{"compound": "tetragonal BiNiO₄", "space_group": "I4₁md, tetragonal", "method": "r²SCAN", "remark": "with most of the surface rearranged", "flatness of the equilibrium shape": 1}
{"compound": "rhombohedral Y₂Fe₁₇(101̄1) surface", "method": "r²SCAN", "surface energy [J/m2]": 1.90}
{"compound": "orthorhombic Rb₂SnO₂S", "space_group": "Cmcm, orthorhombic", "method": "r²SCAN+rVV10, without spin-orbit coupling, over all directions", "electron effective mass [m_e]": 0.39}
{"compound": "LaC2BrO6", "space_group": "C2/c", "method": "HSE06", "theoretical band gap [eV]": 4.95}
{"compound": "rhombohedral Y₃BiRu₄O₁₄", "space_group": "R3̄m, rhombohedral", "method": "r²SCAN", "shear modulus [GPa]": 92, "Young's modulus [GPa]": 239}
{"compound": "Fe10GaAl5", "space_group": "I422", "method": "r²SCAN", "remark": "the magnetic order is undecided", "magnetic moment [μB/atom]": 1.49}
{"compound": "orthorhombic MgRuO₄", "space_group": "Cmmm, orthorhombic", "method": "r²SCAN", "density [g/cm³]": 4.90, "energy above competing phases [meV/atom]": 95, "cohesive energy [eV/atom]": 4.78}
{"compound": "tetragonal CuAl₂AsSe₂", "space_group": "I4̄m2, tetragonal", "method": "r²SCAN", "volume [Å³/atom]": 22.0}
{"compound": "HfTaV4", "space_group": "F-43m", "system": "(311) surface", "method": "the study of adsorption in BEEF-vdW (on RPBE's structures)", "spread of the adsorption energy of CO over BEEF-vdW's ensemble [eV]": 0.28}
{"compound": "monoclinic Sn₁₃O₁₀F₆", "space_group": "C2/c, monoclinic", "method": "HSE06", "theoretical band gap [eV]": 3.02}
{"compound": "Lu12TaSb3O28", "space_group": "C2/m", "system": "(201) surface", "method": "r²SCAN", "surface energy [J/m2]": 1.20}
{"compound": "monoclinic CaAl₂O₄", "space_group": "P2₁/m, monoclinic", "method": "r²SCAN (on a learned potential's structures, which DFT didn't relax again where its forces were small, with any size correction from that potential's own relaxations)", "migration barrier for interstitial H along the easiest path [eV]": 0.558}
{"compound": "tetragonal Zr₄CuSi(001) surface", "space_group": "P4/mcc, tetragonal", "method": "r²SCAN", "work function [eV]": 4.13}
{"compound": "monoclinic MgHf₄N₅(201) surface", "space_group": "C2/m, monoclinic", "method": "r²SCAN", "surface energy [J/m2]": 1.70}
{"compound": "monoclinic Ge₄SiSe₆", "space_group": "Cc, monoclinic", "method": "r²SCAN+rVV10", "volume [Å³/atom]": 27.3}
{"compound": "triclinic ScVMoO₇", "space_group": "P1̄, triclinic", "method": "r²SCAN+U", "formation energy [eV/atom]": -2.60}